Computed values

HSE06-D3(BJ)//r2SCAN+rVV10 run on OH-terminated α-cristobalite SiO₂(101), 4.9 single SiOH/nm², reaction O-Ni(iPr-amd)* + H2 → O-NiH* + HiPr-amd (co-reactant's ligand exchange; following O-H* + Ni(iPr-amd)2 → O-Ni(iPr-amd)* + HiPr-amd; the grafted Ni is bonded to one O and one OH of the surface; iPr-amd = N,N'-diisopropylacetamidinato), 1.63 nm² cell (remark: r2SCAN+rVV10 missed its lab check on barriers; a spin crossing wasn't calculated; the reference surface isn't in its lowest form; the reference surface relaxed to a lower form; the saddle may be that of another motion; the surface has already gained unpaired spins) finished: energy barrier measured from the adsorbed state = 1.02 eV